{"compound": "Ba2CuTi2F14", "space_group": "C2/c", "method": "r²SCAN+U", "nearest neighbours (Ti–F) [Å]": 1.81, "nearest neighbours (Cu–F) [Å]": 1.83, "nearest neighbours (Ba–F) [Å]": 2.60}
{"compound": "BiScTaO6", "space_group": "P42nm", "method": "r²SCAN", "field gradient Vzz (Bi) [×10²¹ V/m²]": 9.96, "field gradient's asymmetry (Bi)": 0.75, "quadrupole coupling size (Bi) [MHz]": 102, "highest NQR line (Bi) [MHz]": 16.2, "field gradient Vzz (Sc) [×10²¹ V/m²]": 2.62, "field gradient's asymmetry (Sc)": 0.19}